DFT-r2SCAN predicts that rhombohedral CeYSeS (space group R3m) has a colour CIELAB (L*) of 75, a colour CIELAB (a*) of -2, a colour CIELAB (b*) of 23 and a colour CIELAB (C*) of 23.
DFT-r2SCAN gives monoclinic Mg3Pt4Al7 (space group C2/m) a formation energy of -0.75 eV/atom.
DFT-r2SCAN predicts that tetragonal NbAg2Zn3 (space group P4/mmm) has a mean Bader charge (Nb) of 0.56 e, a mean Bader charge (Ag) of -0.25 e and a mean Bader charge (Zn) of -0.02 e.
DFT-r2SCAN predicts that orthorhombic Ni3P (space group Cmcm) has a permittivity at 633 nm (ε1) of -3.7 and a permittivity at 633 nm (ε2) of 17.
DFT-r2SCAN gives PrMg2Cu9 (space group P63/mmc) a mean Bader charge (Pr) of 1.48 e, a mean Bader charge (Mg) of 1.55 e and a mean Bader charge (Cu) of -0.51 e.
r2SCAN+rVV10 gives rhombohedral Y8Te4Se3S (space group R-3m) a mean Bader basin volume (Y) of 16.6 Å³, a mean Bader basin volume (Te) of 39.8 Å³, a mean Bader basin volume (Se) of 31.5 Å³ and a mean Bader basin volume (S) of 28.3 Å³.
r2SCAN shifted to the HSE06 gap gives monoclinic Na2Ti4O9 (space group C2/m) a refractive index at long wavelengths of 2.03, an electronic permittivity of 4.11, a refractive index at 589 nm of 2.08, a birefringence at long wavelengths of 0.081, a birefringence at 589 nm of 0.084 and a Abbe number of 26.
DFT-HSE06 gives tetragonal ordered Au3Ga0.5Al0.5 (space group I4/mmm) a calculated band gap of 0.00 eV.
DFT-r2SCAN gives hexagonal La3NiSn (space group P63/mmc) a quadrupole coupling size (Ni) of 5.64 MHz, a highest NQR line (Ni) of 2.82 MHz, a field gradient Vzz (Sn) of -5.21 ×10²¹ V/m² and a field gradient's asymmetry (Sn) of 0.00.
DFT-r2SCAN gives InGa (space group Pmmm) a states at the Fermi level of 0.39 per eV per atom.
r2SCAN+rVV10 predicts that monoclinic K2TiOSe2 (space group C2/m) has an electrons per atom (filled shells, Se 4p) of 5.0 and a band centre from the valence band top (filled shells, Se 4p) of -0.93 eV.
DFT-r2SCAN predicts that tetragonal RbBaNpO4 (space group I4mm) has a volume of 18.7 Å³/atom.